First-principles data

Q: What does rev-vdW-DF2 give for the reaction CH3C(O)2CHC(CH3)O* → CH3C(CH)O* + CH3C(O)O* on Ir(111)?
A: The C–C separation in the transition state of the bond undergoing scission is 1.95 Å, the transition-state imaginary-mode wavenumber with immobile slab atoms, sign dropped is 439 1/cm, the Bader charge on the adsorbate in the transition state (net) is -0.96 e and the ΔE_ZPE‡ for the forward reaction is -0.04 eV.

Task: estimate the rev-vdW-DF2 result for splitting off of C from adsorbed CCN, leaving adsorbed CN, on Si-terminated tetragonal MoSi2(112).
Answer: C–C separation in the transition state of the bond undergoing scission 2.12 Å, transition-state imaginary-mode wavenumber with immobile slab atoms, sign dropped 270 1/cm, Bader charge on the adsorbate in the transition state (net) -2.59 e and ΔE_ZPE‡ for the forward reaction -0.07 eV

Q: What does rev-vdW-DF2 give for the decomposition of an adsorbed C6 chain to adsorbed CCCC and adsorbed C2 on the (111) surface of rhodium (chain-C6: a chain of bare carbon atoms)?
A: The C–C separation in the transition state of the bond undergoing scission is 2.00 Å, the transition-state imaginary-mode wavenumber with immobile slab atoms, sign dropped is 316 1/cm, the Bader charge on the adsorbate in the transition state (net) is -1.35 e and the ΔE_ZPE‡ for the forward reaction is -0.06 eV.

Task: estimate the rev-vdW-DF2 result for the reaction CCHC* → CHC* + C* on Ru(0001) precovered with 3.9 CN per nm² (supercell area of 1.02 nm²).
Answer: C–C separation in the transition state of the bond undergoing scission 2.14 Å, transition-state imaginary-mode wavenumber with immobile slab atoms, sign dropped 298 1/cm, Bader charge on the adsorbate in the transition state (net) -0.92 e and ΔE_ZPE‡ for the forward reaction -0.08 eV

Q: What does rev-vdW-DF2 give for CHC* dissociation into CH* and C* on the Ni/Si-terminated NiSi(111) surface (remark: the saddle has no imaginary mode on a rigid slab; the surface itself rearranges; the barrier may be too low, as DFT didn't follow the whole path)?
A: The C–C separation in the transition state of the bond undergoing scission is 2.25 Å, the Bader charge on the adsorbate in the transition state (net) is -3.00 e and the ΔE_ZPE‡ for the forward reaction is -0.06 eV.

Task: estimate the rev-vdW-DF2 result for the reaction CCCC* → CCC* + C* on Al-terminated Al3Ti(110) (remark: the surface itself rearranges).
Answer: C–C separation in the transition state of the bond undergoing scission 2.05 Å, transition-state imaginary-mode wavenumber with immobile slab atoms, sign dropped 269 1/cm, Bader charge on the adsorbate in the transition state (net) -4.68 e and ΔE_ZPE‡ for the forward reaction -0.04 eV

Task: estimate the rev-vdW-DF2 result for the elementary step CH3CH(C)NCHCNCCH* + * → CH3CH(C)NCHCNC* + CH* on Ni(111) (remark: the saddle has no imaginary mode on a rigid slab; the surface itself rearranges).
Answer: C–C separation in the transition state of the bond undergoing scission 2.08 Å, Bader charge on the adsorbate in the transition state (net) -1.45 e and ΔE_ZPE‡ for the forward reaction -0.05 eV

Task: estimate the rev-vdW-DF2 result for CCC* dissociation into C2* and C* on Mo(321).
Answer: C–C separation in the transition state of the bond undergoing scission 1.96 Å, transition-state imaginary-mode wavenumber with immobile slab atoms, sign dropped 326 1/cm, Bader charge on the adsorbate in the transition state (net) -2.37 e and ΔE_ZPE‡ for the forward reaction -0.05 eV

Q: What does rev-vdW-DF2 give for the reaction iPr-dad* → 2 CH3CH(CH3)NCH* on Si-terminated CoSi2(111) (iPr-dad: 1,4-diisopropyl-1,4-diazabutadiene)?
A: The C–C separation in the transition state of the bond undergoing scission is 1.95 Å, the transition-state imaginary-mode wavenumber with immobile slab atoms, sign dropped is 339 1/cm, the Bader charge on the adsorbate in the transition state (net) is -1.92 e and the ΔE_ZPE‡ for the forward reaction is -0.11 eV.

Q: What does rev-vdW-DF2 give for the surface dissociation step C2H2(ad) → 2 CH(ad) on Ti5Si3(0001), Si/Ti termination (remark: the saddle has no imaginary mode on a rigid slab; the program warned about an electronic state; the barrier may be too low, as DFT didn't follow the whole path)?
A: The C–C separation in the transition state of the bond undergoing scission is 2.36 Å, the Bader charge on the adsorbate in the transition state (net) is -2.53 e and the ΔE_ZPE‡ for the forward reaction is -0.12 eV.

Q: What does rev-vdW-DF2 give for dissociation of adsorbed CCCC into 2 adsorbed C2 on the Si-terminated NiSi2(111) surface (remark: the surface itself rearranges)?
A: The C–C separation in the transition state of the bond undergoing scission is 2.20 Å, the transition-state imaginary-mode wavenumber with immobile slab atoms, sign dropped is 327 1/cm, the Bader charge on the adsorbate in the transition state (net) is -3.69 e and the ΔE_ZPE‡ for the forward reaction is -0.06 eV.

Q: What does rev-vdW-DF2 give for the reaction CH3C* → CH3* + C* on N/Ti-terminated TiN(100)?
A: The C–C separation in the transition state of the bond undergoing scission is 2.30 Å, the transition-state imaginary-mode wavenumber with immobile slab atoms, sign dropped is 314 1/cm, the Bader charge on the adsorbate in the transition state (net) is -0.24 e and the ΔE_ZPE‡ for the forward reaction is -0.10 eV.

Q: What does rev-vdW-DF2 give for the elementary step CHCHCHC* → CHCHC* + CH* over silicon-terminated ZrSi2(021) indexed with c < a < b?
A: The C–C separation in the transition state of the bond undergoing scission is 2.25 Å, the transition-state imaginary-mode wavenumber with immobile slab atoms, sign dropped is 314 1/cm, the Bader charge on the adsorbate in the transition state (net) is -3.30 e and the ΔE_ZPE‡ for the forward reaction is -0.09 eV.

Task: estimate the rev-vdW-DF2 result for the reaction CH2CN* → CH2* + CN* on Si-terminated IrSi(011) (axes b < a < c) (remark: the barrier may be far too high, as the path may not begin at the reactant's lowest pose).
Answer: C–C separation in the transition state of the bond undergoing scission 1.86 Å, transition-state imaginary-mode wavenumber with immobile slab atoms, sign dropped 379 1/cm, Bader charge on the adsorbate in the transition state (net) -1.30 e and ΔE_ZPE‡ for the forward reaction -0.06 eV